Simulation summary

According to r2SCAN+rVV10, an F atom (bonded to Ta of the surface; one of 2 alike) of reacted F2 (split into 2 × F (on Ta)) on uncovered, distorted (100) face of TaN in its cubic phase (coverage 0.65 × 10¹⁴ cm⁻²) (remark: the thin slab distorts; the surface is metastable, as it has a lower form; other products may be lower) has an adsorbate–surface F–Ta bond length of 1.90 Å and a height above the topmost non-hydrogen atom of the adsorbate-free surface of 1.4 Å.